r2SCAN+rVV10 predicts that centrosymmetric orthorhombic (Pbcn) HfO₂ with Sr dopants on 3.12% of the metal sites and dopant-compensating vacancies on 1.56% of the O sites (Hf₃₁SrO₆₃ SQS supercell, one configuration, matched to the polar phase's (001) plane at -3% biaxial strain, own lowest-energy orientation) has a mean Bader charge on Sr atoms of 1.60 e, a mean Bader charge on Hf atoms of 2.72 e and a mean Bader charge on O atoms of -1.36 e.